Computed values

[DFT (PBEsol)] wurtzite GaN with Mg on 8.33% of the cation sites and Hf on 8.33% of the cation sites, stress-free, one quasi-random Ga40Mg4Hf4N48 cell, single domain (remark: the same calculation in r2SCAN+rVV10 missed its lab check): piezoelectric charge constant d33 = 5.7 pm/V, piezoelectric charge constant d31 = -2.5 pm/V, piezoelectric charge constant d15 = -3.6 pm/V, piezoelectric strain coefficient d33,f of a laterally clamped film, along c = 4.03 pm/V